Computed values

Q: What does r²SCAN give for the (010) surface of BaMgTe2O7 [Ama2] (ending in Ba over 2 O, from the bulk band edges)?
A: The electron affinity (EA) is 2.47 eV.

Q: What does HSE06 give for the (102) surface of CuPN2 [I-42d] (ending in N over Cu2P2N2, from the bulk band edges)?
A: The electron affinity (EA) is 2.68 eV.

Q: What does HSE06 give for orthorhombic La2O5Ti(0 0 1) surface (terminated by O over La, from the bulk band edges)?
A: The electron affinity (EA) is 0.92 eV.

Task: estimate the HSE06 result for tetragonal scheelite BiO4V(1 1 2) surface [I41/a] (terminated by O over O, from the bulk band edges).
Answer: electron affinity (EA) 4.32 eV

Task: estimate the HSE06 result for AlI4Tl(0 0 1) surface [P21/c] (terminated by I over I and TlAl, from the bulk band edges).
Answer: electron affinity (EA) 2.84 eV

Task: estimate the r²SCAN result for CuLa2O4(0 1 0) surface [Cmce] (terminated by O over La, from the bulk band edges).
Answer: electron affinity (EA) 3.13 eV

Q: What does HSE06 give for CdCu2S2SiTe2(0 0 1) surface [C2] (terminated by half a layer of Cd over Te, from the bulk band edges)?
A: The electron affinity (EA) is 3.53 eV.

Q: What does r²SCAN+rVV10 give for SSe(0 0 1) surface [P1] (terminated by half a layer of Se over S, S, Se and Se, from the bulk band edges)?
A: The electron affinity (EA) is 3.73 eV.

Q: What does HSE06 give for GeHf3O8(1 0 0) surface [P-43m] (terminated by 2 O over 2 Hf, from the bulk band edges)?
A: The electron affinity (EA) is 2.78 eV.

Q: What does HSE06 give for 12R-AlCs2F6Na(10-11) surface (terminated by 0.5 F (out of 3 F) over F, from the bulk band edges)?
A: The electron affinity (EA) is -0.42 eV.

Q: What does HSE06 give for the (101) surface of FeSnF4 [P-1] (ending in SnF over F, from the bulk band edges)?
A: The electron affinity (EA) is 2.01 eV.

Task: estimate the HSE06 result for the (110) surface of FeSO4 [Pnma] (ending in O over O, from the bulk band edges).
Answer: electron affinity (EA) 3.14 eV

Q: What does r²SCAN give for BeCd2O3(1 1 0) surface [Cmc21] (terminated by O over Cd, from the bulk band edges)?
A: The electron affinity (EA) is 4.40 eV.

Task: estimate the r²SCAN result for As2CaO8Sn(0 0 1) surface [C2/m] (terminated by half a layer of Ca over O, from the bulk band edges).
Answer: electron affinity (EA) 2.48 eV

Q: What does HSE06 give for AgF5Pt(1 1 -1) surface [C2/c] (terminated by Ag over F, from the bulk band edges)?
A: The electron affinity (EA) is 5.87 eV.

Q: What does r²SCAN give for filled skutterudite CeP12Ru4(1 0 0) surface (terminated by 4 P over 4 Ru, from the bulk band edges)?
A: The electron affinity (EA) is 4.75 eV.